{"formula": "MgSc3Pd2", "case": "(110) film, about 12 Å thick", "xc": "vdW-DF-C09", "WF [eV]": 3.15}
{"formula": "full-Heusler Cu2InMn(110) slab", "case": "slab thickness = 8.6 Å", "xc": "SCAN+rVV10", "WF [eV]": 4.49}
{"formula": "Ag5Zr3(110) slab", "sg": "P4/mmm, No. 123", "case": "slab thickness = 9.4 Å", "xc": "GGA-PBEsol", "WF [eV]": 4.22}
{"formula": "Au4Cu", "sg": "I4/mmm", "case": "(001) surface, 9.7 Å film", "xc": "r²SCAN", "WF [eV]": 5.14}
{"formula": "Rh4Ni3Ge", "sg": "I4/mmm", "case": "(100) surface, 9.5 Å film", "xc": "GGA-PBEsol", "WF [eV]": 5.08}
{"formula": "CrMn3V4(110) slab", "sg": "P4/mmm, No. 123", "case": "slab thickness = 4.0 Å", "xc": "r²SCAN", "WF [eV]": 4.67}
{"formula": "Co3PtRh", "case": "(11-20)-cut slab, ≈8-Å-thick layer", "xc": "GGA-PBEsol", "WF [eV]": 4.76}
{"formula": "S4V5(101) slab", "sg": "I4/m, No. 87", "case": "slab thickness = 8.8 Å", "xc": "r²SCAN+D3(BJ)-ATM", "WF [eV]": 3.78}